Computed values

Q: What does DFT-PBEsol give for orthorhombic WNb3O8 (space group Cmmm, no. 65)?
A: The volume is 11.5 Å³/atom.